Simulation summary

When boron replacing aluminum paired with a missing nitrogen atom (BAl–VN) in AlN (charge 0, spin 1/2, about Cs symmetry, nucleus: N with 1 B at 1.62 Å and 3 Al at 1.91 to 1.94 Å, 1.62 Å from the atom with the most spin, mean of 2 alike) is calculated with HSE06, the smallest-magnitude principal value of the ¹⁴N hyperfine tensor is 7.48 MHz, the nitrogen-14 hyperfine interaction tensor eigenvalue with the middle absolute value is 7.60 MHz, the largest-magnitude principal value of the ¹⁴N hyperfine tensor is 12.6 MHz and the core-polarization contribution to the ¹⁴N isotropic hyperfine coupling constant is -0.84 MHz.
When cobalt replacing boron (CoB) in zinc-blende BN (charge +1, spin 1/2, about Cs symmetry, nucleus: N with 4 B at 1.54 to 1.57 Å, 3.97 Å from the atom with the most spin) is calculated with HSE06, the smallest-magnitude principal value of the ¹⁴N hyperfine tensor is 3.22 MHz, the nitrogen-14 hyperfine interaction tensor eigenvalue with the middle absolute value is 3.29 MHz, the largest-magnitude principal value of the ¹⁴N hyperfine tensor is 5.98 MHz and the core-polarization contribution to the ¹⁴N isotropic hyperfine coupling constant is -0.74 MHz.
We ran HSE06 on nitrogen replacing oxygen paired with a missing oxygen atom (NO–VO) in theta-Al$_2$O$_3$ (charge 0, spin 1/2, on the O site with 3 Al at a mean 1.83 Å and the O site with 4 Al at a mean 1.93 Å, about Cs symmetry, nucleus: N with 4 Al at 1.83 to 1.92 Å, part of the defect, 4.12 Å from the atom with the most spin) (remark: this charge is never the stable one) and found that its smallest-magnitude principal value of the ¹⁴N hyperfine tensor is 8.48 MHz, its nitrogen-14 hyperfine interaction tensor eigenvalue with the middle absolute value is 8.49 MHz, its largest-magnitude principal value of the ¹⁴N hyperfine tensor is 14.4 MHz and its core-polarization contribution to the ¹⁴N isotropic hyperfine coupling constant is -1.69 MHz.
We ran HSE06 on nitrogen replacing oxygen paired with yttrium replacing zirconium (NO–YZr) in monoclinic ZrO$_2$ (P2$_1$/c, No. 14) (charge +1, spin 1/2, on the O site with 3 Zr at a mean 2.09 Å, about C1 symmetry, nucleus: N with 1 O at 1.38 Å, 2 Zr at 2.17 to 2.28 Å and 1 Y at 3.02 Å, part of the defect and with the most spin) and found that its smallest-magnitude principal value of the ¹⁴N hyperfine tensor is -6.32 MHz, its nitrogen-14 hyperfine interaction tensor eigenvalue with the middle absolute value is -9.17 MHz, its largest-magnitude principal value of the ¹⁴N hyperfine tensor is 112 MHz and its core-polarization contribution to the ¹⁴N isotropic hyperfine coupling constant is -39.9 MHz.